Computed values

RPA@PBEsol//r2SCAN+rVV10 predicts that HBr adsorbed on the α-quartz SiO₂ (0001) surface (9.7 geminal silanols nm⁻²) (coverage 0.70 per nm², intact) (remark: not checked against measurements) has an adsorption energy, negative when adsorption is favourable of -0.16 eV.
r²SCAN gives an In atom (bonded to 5 O; to 6 O without the defect; 2.52 Å from the defect) at an O vacancy (charge +2; the missing O was bonded to 2 In and 2 Ga; nearest metals Ga at 2.0 Å, Ga at 2.3 Å, In at 2.5 Å, In at 2.5 Å and Ga at 3.0 Å) in a-InGaZnO₄ cooled at a rate of 3 × 10¹² K/s (remark: such values missed their lab check, which had only other elements; a learned potential made the glass) a C_Q (e²qQ/h) of ¹¹⁵In of 93 MHz and an electric field gradient asymmetry parameter of 0.61.
r2SCAN ΔSCF on r2SCAN+rVV10 geometries gives an O atom (in C9H10O3Ru; bonded to C, and to Ru of the surface) of reacted tricarbonyl(2,3-dimethylbutadiene)ruthenium (split into C8H10O2Ru (on Ru) and CO (on Ru)) on clean (0001) surface of ruthenium (coverage 0.99 per nm²) (remark: its lab check passed, but had no case like this; other products may be lower) an O 1s core-electron binding energy (CEBE) from E_F on a scale anchored to one measured line of 530.59 eV.
RPBE//rev-vdW-DF2 gives the elementary step CH₃CHC* + * → CH₂CHC* + H* on Rh(111) a forward activation barrier from the adsorbed reactant of 0.91 eV.
r²SCAN predicts that W at the Σ9 (221)[1-10] symmetric tilt grain boundary in fcc Cu (substituting for Cu, 5.21 solute atoms per nm²) has a shortest W–W interatomic distance of 2.53 Å, a shortest W–Cu interatomic distance of 2.62 Å, a Bader charge on the tungsten solute of 0.42 e and an expansion normal to the boundary relative to the clean boundary of 0.23 Å.
r2SCAN ΔSCF on r2SCAN+rVV10 geometries gives a surface Hf atom (bonded to 6 O, and to O of the adsorbate; 3.2 Å below the adsorbate-free surface's top heavy atom) beside intact adsorbed acetylacetone (enol) on amorphous HfO₂ surface with OH at an areal density of 6.7 nm⁻² (coverage 0.84 per nm²) (remark: its lab check passed, but had no case like this; one small patch, and a learned potential made the glass; its calibration, in a metal, may not carry over; less sure for a transition metal in a compound) a Hf 4f7/2 binding energy (referenced to the vacuum level of the adsorbate-free surface, calibrated to one measured line) of 20.85 eV.
DD-PBE0 on HSE06 geometries gives a Sb–C defect pair (Sb_Si–Cᵢ) in Si (charge 0, spin 1/2, about Cs symmetry, nucleus: Si with 3 Si at 2.35 to 2.37 Å and 1 Sb at 2.66 Å, 5.86 Å from the atom with the most spin) an atomic spin population (Voronoi partitioning) of 0.090 electrons.